{"compound": "tetragonal AuGaSe2", "space_group": "P42/m, tetragonal", "method": "MGGAC", "mh* (harmonic average over directions) [m₀]": 1.088}
{"compound": "KLaAg2I6", "space_group": "R3", "method": "r2SCAN", "remark": "doubtful", "mh* (harmonic average over directions) [m₀]": 1.063}
{"compound": "tetragonal BeCd2S2Te", "space_group": "I-4m2, tetragonal", "method": "AK13", "mh* (harmonic average over directions) [m₀]": 0.595}
{"compound": "monoclinic AlGaIn2Sb4", "space_group": "Cm, monoclinic", "method": "r2SCAN", "mh* (harmonic average over directions) [m₀]": 0.070}
{"compound": "orthorhombic I4Na2Pb", "space_group": "Cmmm, orthorhombic", "method": "WC", "remark": "doubtful", "mh* (harmonic average over directions) [m₀]": 1.040}
{"compound": "trigonal Cl2Sr2Te", "space_group": "P-3m1, trigonal", "method": "PBEsol", "remark": "doubtful", "mh* (harmonic average over directions) [m₀]": 0.738}
{"compound": "trigonal AsISe", "space_group": "P3m1, trigonal", "method": "HLE16", "mh* (harmonic average over directions) [m₀]": 0.730}
{"compound": "Be2MgCdSe4", "space_group": "I-4", "method": "LDA", "mh* (harmonic average over directions) [m₀]": 0.363}
{"compound": "rhombohedral GePt2SiTi2", "space_group": "R3m, rhombohedral", "method": "LDA", "mh* (harmonic average over directions) [m₀]": 0.706, "shear modulus (VRH average) [GPa]": 71.06, "Hill-averaged Young's modulus [GPa]": 188.7, "C11 [GPa]": 291.8, "C12 [GPa]": 135.8}
{"compound": "Ag2CdSiS3Te", "space_group": "Cm", "method": "r2SCAN", "mh* (harmonic average over directions) [m₀]": 0.771}
{"compound": "orthorhombic AlGaPSb", "space_group": "Pmc21, orthorhombic", "method": "PBEsol+D3(BJ)", "mh* (harmonic average over directions) [m₀]": 0.220, "highest Gamma-point phonon wavenumber of the calculated cell [cm⁻¹]": 449.5, "alloy formation enthalpy from the Pmc21 parent compounds Al2PSb and Ga2PSb [meV/atom]": 5.313}
{"compound": "CsSnH", "space_group": "Ama2", "method": "BEEF-vdW", "mh* (harmonic average over directions) [m₀]": 2.031, "shear modulus (VRH average) [GPa]": 5.55, "Hill-averaged Young's modulus [GPa]": 14.18, "Poisson's ratio (Hill)": 0.279, "speed of sound (longitudinal, polycrystalline) [km s⁻¹]": 2.181}
{"compound": "rhombohedral Au2BiCl6Li", "space_group": "R-3, rhombohedral", "method": "HLE16", "remark": "doubtful", "mh* (harmonic average over directions) [m₀]": 2.970}
{"compound": "LaBiO2Br2", "space_group": "P4mm", "method": "r2SCAN", "mh* (harmonic average over directions) [m₀]": 1.369}
{"compound": "orthorhombic CdMg5S2Se3Te", "space_group": "Pmm2, orthorhombic", "method": "PBEsol+D3(BJ)", "mh* (harmonic average over directions) [m₀]": 0.368, "alloy formation enthalpy from the Pmm2 parent compounds Mg5CdS3Se3 and Mg5CdTe3Se3 [meV/atom]": 21.84}
{"compound": "tetragonal AgAlCd2Te4", "space_group": "I-42m, tetragonal", "method": "PBEsol", "mh* (harmonic average over directions) [m₀]": 0.226, "shear modulus (VRH average) [GPa]": 15.56, "Hill-averaged Young's modulus [GPa]": 41.90, "C11 [GPa]": 58.89, "C12 [GPa]": 38.60}
{"compound": "monoclinic O5SnW", "space_group": "Cm, monoclinic", "method": "HLE17", "remark": "doubtful", "mh* (harmonic average over directions) [m₀]": 3.948}
{"compound": "cubic H6RuSr2", "space_group": "Fm-3m, cubic", "method": "WC", "remark": "doubtful", "mh* (harmonic average over directions) [m₀]": 5.881}
{"compound": "trigonal Mg4O6SnZn", "space_group": "P-3m1, trigonal", "method": "r2SCAN", "mh* (harmonic average over directions) [m₀]": 1.143, "median optical transition energy [eV]": 2.324}
{"compound": "rhombohedral GePRb", "space_group": "R3m, rhombohedral", "method": "PBEsol", "mh* (harmonic average over directions) [m₀]": 0.233, "shear modulus (VRH average) [GPa]": 25.86, "Hill-averaged Young's modulus [GPa]": 63.25, "C11 [GPa]": 80.82, "C12 [GPa]": 21.53}
{"compound": "orthorhombic CdSe2TeZn2", "space_group": "Cmc21, orthorhombic", "method": "r2SCAN", "mh* (harmonic average over directions) [m₀]": 0.291}
{"compound": "monoclinic Al2AsB4P5", "space_group": "Cm, monoclinic", "method": "MS-PBEl", "mh* (harmonic average over directions) [m₀]": 0.377}
{"compound": "triclinic BCu2InSe2Te2", "space_group": "P1, triclinic", "method": "r2SCAN", "mh* (harmonic average over directions) [m₀]": 0.245, "highest Gamma-point phonon wavenumber of the calculated cell [cm⁻¹]": 508.6, "alloy formation enthalpy from the I-4 parent compounds Cu2InBSe4 and Cu2InBTe4 [meV/atom]": 14.77}
{"compound": "orthorhombic Ba2CaF6", "space_group": "Immm, orthorhombic", "method": "r2SCAN", "remark": "doubtful", "mh* (harmonic average over directions) [m₀]": 4.540}
{"compound": "rhombohedral Cd5Mg2Se2Te5", "space_group": "R3m, rhombohedral", "method": "mBEEF", "mh* (harmonic average over directions) [m₀]": 0.319}
{"compound": "orthorhombic Ac4BrClN2O2", "space_group": "C222, orthorhombic", "method": "PBEsol", "remark": "doubtful", "mh* (harmonic average over directions) [m₀]": 1.354}
{"compound": "tetragonal BeN2OSr3", "space_group": "P4/mmm, tetragonal", "method": "PBEsol", "mh* (harmonic average over directions) [m₀]": 0.683, "shear modulus (VRH average) [GPa]": 36.41, "Hill-averaged Young's modulus [GPa]": 95.08, "C11 [GPa]": 150.7, "C12 [GPa]": 43.61}
{"compound": "monoclinic HfSe12Sn5", "space_group": "C2, monoclinic", "method": "PBEsol", "mh* (harmonic average over directions) [m₀]": 1.453, "highest Gamma-point phonon wavenumber of the calculated cell [cm⁻¹]": 260.9}
{"compound": "tetragonal S4TeZn5", "space_group": "I-4, tetragonal", "method": "AM05", "mh* (harmonic average over directions) [m₀]": 0.360}
{"compound": "tetragonal AgCd2GaTe4", "space_group": "I-42m, tetragonal", "method": "PBEsol", "mh* (harmonic average over directions) [m₀]": 0.130, "shear modulus (VRH average) [GPa]": 15.82, "Hill-averaged Young's modulus [GPa]": 42.47, "C11 [GPa]": 58.27, "C12 [GPa]": 38.11}
{"compound": "CsAlS2", "space_group": "Ama2", "method": "PBEsol", "remark": "doubtful", "mh* (harmonic average over directions) [m₀]": 2.874}
{"compound": "monoclinic CsLiMgO2", "space_group": "C2/m, monoclinic", "method": "r2SCAN", "remark": "doubtful", "mh* (harmonic average over directions) [m₀]": 3.337}